Ta$_2$Nb$_2$SiC$_2$ (space group R3m), +2.4% biaxial strain in the (0001) plane by MS2 => density of states within about 0.2 eV of the Fermi level 0.510 states/eV per atom
CrGaBr$_2$F (space group P4/mmm), spins alternating (001) planes by r²SCAN => density of states within about 0.4 eV of the Fermi level 0.128 states/eV per atom, largest spin moment on one atom 3.470 μB
LiAlC$_4$N$_4$ (space group P-43m) by r²SCAN (remark: doubtful) => hole mass (harmonic mean over directions) 7.934 m_e
Li3RhH6 (space group C2/m) by DD-r2SCANH => calculated band gap 4.88 eV